Q: What does r2SCAN with HSE06's shift give for glassy La–Y–O (25.2 at.% La, 14.8 at.% Y and 60 at.% O) (remark: a learned potential made the glass)?
A: The computed Tauc band gap is 5.01 eV and the index of refraction (n) for 633 nm light is 2.039.

Task: estimate the r2SCAN with HSE06's shift result for glassy GePTeSe (atomic ratio Ge:P:Te:Se = 21:15:35:29) (remark: a learned potential made the glass; this method failed a lab check: Tauc gap, between like materials).
Answer: computed Tauc band gap 0.822 eV

Task: estimate the r2SCAN with HSE06's shift result for glassy Ti–Zn–Ta–O (17.5 at.% Ti, 9.1 at.% Zn, 8.4 at.% Ta and 65 at.% O) (remark: a learned potential made the glass).
Answer: computed Tauc band gap 4.19 eV and index of refraction (n) for 633 nm light 2.228

Task: estimate the r2SCAN with HSE06's shift result for glassy B–Si–Zr–O (16.2 at.% B, 10.8 at.% Si, 9 at.% Zr and 64 at.% O) (remark: a learned potential made the glass).
Answer: computed Tauc band gap 5.67 eV and index of refraction (n) for 633 nm light 1.659